First-principles data

Crystal & Symmetry & Functional & C$_{abs}$/V of a small sphere in water (400–700 nm) [μm²/μm³] & C$_{abs}$/V of a small sphere in water (700–1350 nm) [μm²/μm³] \\
\hline
SrZn5 & P6/mmm & DFT-r2SCAN & 12 & 5.6 \\
La$_{3}$Cu$_{2}$Zn$_{3}$ & Cmcm & DFT-r2SCAN & 21 & 4.4 \\
Sr$_{3}$Ag$_{2}$Zn$_{4}$ & C2/m & DFT-r2SCAN & 27 & 6.5 \\
LaSnSb$_{2}$ & P4/mmm & r2SCAN+rVV10 & 15 & 3.3 \\
LaAg$_{3}$Au & P2$_{1}$/m & DFT-r2SCAN & 26 & 5.4 \\
K$_{3}$AgAu$_{2}$Cl$_{9}$ & P-3m1 & r2SCAN+rVV10 & 19 & 42 \\
SrCaRh$_{2}$Ge$_{2}$ & P4mm & DFT-r2SCAN & 21 & 7.1 \\
TiNi$_{9}$Sb$_{2}$ & P4/mmm & DFT-r2SCAN & 14 & 3.1 \\
V$_{2}$S & P4/nmm & r2SCAN+rVV10 & 13 & 5.2 \\
HfRh3Ge2 & P63/mmc & DFT-r2SCAN & 12 & 5.4 \\
Tl$_{4}$TeSe$_{4}$ & C2/m & r2SCAN+rVV10 & 8.8 & 1.3 \\
Ta$_{2}$NbRu & Fm-3m & DFT-r2SCAN & 11 & 3.1 \\
Ba2AgSb3 & Fmmm & r2SCAN+rVV10 & 14 & 5.1 \\
La$_{2}$MnCuAs$_{2}$O$_{2}$ & P-4m2 & DFT-r2SCAN & 6.7 & 5.2 \\
TmCo3B2 & P6/mmm & DFT-r2SCAN & 16 & 4.7 \\
Sc$_{2}$Pt$_{4}$ZnSi$_{3}$ & P-4m2 & DFT-r2SCAN & 17 & 7.1 \\
Y$_{4}$PdGe$_{8}$ & Pmm2 & DFT-r2SCAN & 16 & 6.2 \\
HoRh3B & Pm-3m & DFT-r2SCAN & 10 & 3.5 \\
Mg$_{3}$Rh$_{2}$Pt & P-3m1 & DFT-r2SCAN & 23 & 5.7 \\
Ca$_{2}$Cu$_{4}$Ga$_{3}$Ge & P-4m2 & DFT-r2SCAN & 28 & 3.7 \\
Mg$_{6}$IrZn & I4/mmm & DFT-r2SCAN & 13 & 3.5 \\
Sc$_{4}$Ir$_{3}$Pd & P4/mmm & DFT-r2SCAN & 23 & 4.1 \\
Nb$_{2}$Pd$_{8}$Ge & Immm & DFT-r2SCAN & 9.2 & 3.4 \\
AuInZrTe$_{3}$ & Cmcm & r2SCAN+rVV10 & 12 & 2.8 \\